DFT results

Crystal; Case; Method; Remark; Electronic energy of the triplet relative to the quintet [eV]
gaseous Co(NH2)2⁺; quintet, cation of: diamidocobalt; ωB97M-V//ωB97X-D3(BJ); the triplet is spin-contaminated, so the true gap may differ much; 0.18
gaseous Nb(NH2); name: amidoniobium; PBE0-D3(BJ)//ωB97X-D3(BJ); the triplet is spin-contaminated, so the true gap may differ much; 0.59
gaseous FeO(OH)2; name: dihydroxooxoiron; ωB97M-V//ωB97X-D3(BJ); -; 0.35
gaseous WI2; name: tungsten diiodide; B2GP-PLYP-D3(BJ)//ωB97X-D3(BJ); -; 0.45
gaseous MnH(CO)2; name: dicarbonylhydridomanganese; ωB97M-V//ωB97X-D3(BJ); a ground state's spin is unsure; 0.52
gaseous FeI2(CO)2; name: dicarbonyldiiodoiron; PBE0-D3(BJ)//ωB97X-D3(BJ); a ground state's spin is unsure; 0.18
gaseous RuBr⁻; quintet, anion of: ruthenium monobromide; ωB97M-V//ωB97X-D3(BJ); the triplet is spin-contaminated, so the true gap may differ much; 0.17
gaseous RuCl(NH2); name: amidochlororuthenium; ωB97M-V//ωB97X-D3(BJ); -; 0.33
gaseous RuHF; name: fluorohydridoruthenium; PBE0-D3(BJ)//ωB97X-D3(BJ); a ground state's spin is unsure; 0.26
gaseous MoCl2(OMe)⁻; quintet, anion of: dichloro(methoxo)molybdenum; PBE0-D3(BJ)//ωB97X-D3(BJ); -; 0.60
gaseous WH2Cl⁻; quintet, anion of: chlorodihydridotungsten; B2GP-PLYP-D3(BJ)//ωB97X-D3(BJ); -; 0.51
gaseous Mo(PF3); name: (trifluorophosphine)molybdenum; B2GP-PLYP-D3(BJ)//ωB97X-D3(BJ); "the triplet is spin-contaminated, so the true gap may differ much; a ground state's spin is unsure"; 0.50
gaseous NbI2⁻; quintet, anion of: niobium diiodide; ωB97M-V//ωB97X-D3(BJ); -; 0.28
gaseous Fe(iPr-amd)⁻; quintet, anion of: (N,N'-diisopropylacetamidinato)iron; ωB97M-V//ωB97X-D3(BJ); the triplet is spin-contaminated, so the true gap may differ much; 0.58
gaseous FeO2; name: iron dioxide; ωB97M-V//ωB97X-D3(BJ); "the triplet is spin-contaminated, so the true gap may differ much; a ground state's spin is unsure"; 0.11
gaseous W(NO)⁺; quintet, cation of: nitrosyltungsten; B2GP-PLYP-D3(BJ)//ωB97X-D3(BJ); "the triplet is spin-contaminated, so the true gap may differ much; a ground state's spin is unsure; spin-contaminated"; 0.03
gaseous MoCl2(NH2)⁻; quintet, anion of: amidodichloromolybdenum; r2SCAN-D4//ωB97X-D3(BJ); -; 0.47
gaseous CoS⁺; quintet, cation of: cobalt monosulfide; r2SCAN-D4//ωB97X-D3(BJ); the triplet is spin-contaminated, so the true gap may differ much; 0.50
gaseous Nb(SH)2⁻; quintet, anion of: bis(sulfanyl)niobium; r2SCAN-D4//ωB97X-D3(BJ); a ground state's spin is unsure; 0.44
gaseous Mo(allyl)(CO)⁺; quintet, cation of: (allyl)(carbonyl)molybdenum; r2SCAN-D4//ωB97X-D3(BJ); a ground state's spin is unsure; -0.05
gaseous RhS⁺; quintet, cation of: rhodium monosulfide; PBE0-D3(BJ)//ωB97X-D3(BJ); the triplet is spin-contaminated, so the true gap may differ much; 0.28
gaseous ReF2⁺; quintet, cation of: rhenium difluoride; ωB97M-V//ωB97X-D3(BJ); -; 0.50
gaseous CoCl2(NHMe2)⁺; quintet, cation of: dichloro(dimethylamine)cobalt; PBE0-D3(BJ)//ωB97X-D3(BJ); -; 0.36
gaseous Mo(dmae)2; name: bis(2-dimethylaminoethoxo)molybdenum; ωB97M-V//ωB97X-D3(BJ); a ground state's spin is unsure; 0.11